Calculated properties

compound	space group	case	method	remark	result
InGaAl₈As₄Sb₆	Pm	-	M05-2X	-	median energy of optical transitions 6.509 eV
GaAl2P3	Pm	S substituting for P (site 4 of 6), 1 in 12	HSE06 hybrid DFT	-	theoretical largest gap near EF 1.976 eV; theoretical HOMO-LUMO energy gap ΔEHL 0.000 eV
wolframite-type NiMoO4	P2/c	(001) surface, 9.7 Å film	DFT (PBEsol)	not the ground state	IP 6.2 eV
TiSn₃O₈	Immm	-	PET-MAD-S 1.6+D3(BJ) (machine-learned potential)	-	ΔE_mix vs. P42/mnm SnO₂ and P42/mnm TiO₂ 22.86 meV atom⁻¹
K₃ScTa₂O₉	P3̄m1	W substitutional on Ta (W_Ta), 1 in every 6 substituted	PET-OMAD-S (machine-learned potential)	-	substitution energy E_sub 0.1 eV
Ti2CoCu3Al2	Pm	In substituting for Al (5-fold site), 25% In	DFT (PBEsol)	-	average DOS within approximately ±0.4 eV of the Fermi level 0.701 states/eV per atom
Ba4Bi2S	C2/m	(100) surface, 12.3 Å film	WC	-	theoretical VBM–CBM gap 0.5 eV
ZrS2I2	C2/m	neutral I-on-S antisite (site 1 of 2), 30-atom cell, from the pure elements	rVV10	-	energy of formation 0.7 eV
Sc₂AuAg₃	P4mm	-	HSE06 hybrid DFT	-	average DOS within approximately ±0.4 eV of the Fermi level 0.312 states/eV per atom
LuCuPbSe₃	Cmcm	Zr substitutional on Lu (Zr_Lu), 1 in every 6 substituted	DFT (PBEsol)	doubtful	net μ_spin per cell 0.243 μ_B; highest spin magnetic moment among all atomic sites 0.067 μ_B
GaAl4N5	I-4	(100) surface, 13.9 Å film	DFT-LDA	-	conduction band minimum below the vacuum level 5.1 eV
Pd₈Ga₂Ge(010)	Immm	10.5 Å slab	PET-OMAD-S (machine-learned potential)	-	specific surface energy 1.5 J/m²
Ti₄Ir₂Co	R3̄m	neutral antisite Co on the Ir sublattice (Co_Ir), simulation box of 28 atoms	r2SCAN meta-GGA	-	average DOS within approximately ±0.4 eV of the Fermi level 0.736 states/eV per atom; spin polarisation in the vicinity of the Fermi level 29.66 %; highest spin magnetic moment among all atomic sites 1.470 μ_B
FeNi₅(010)	Cmmm	10.4 Å slab	HSE06 hybrid DFT	doubtful: the run may have ended in a false, metastable or unconverged electronic or spin state	workfunction 4.3 eV
T′-phase La₂CuO₄	-	Ca substitutional on Cu (Ca_Cu), 1 in every 5 substituted	HSE06 hybrid DFT	doubtful: a missing or small moment may come from starting with too little spin, or none	average DOS within approximately ±0.4 eV of the Fermi level 0.051 states/eV per atom
RuIn₂	P4/mmm	Mg substitutional on In (Mg_In), 1 in every 16 substituted	DFT (PBEsol)	-	substitution energy E_sub -0.1 eV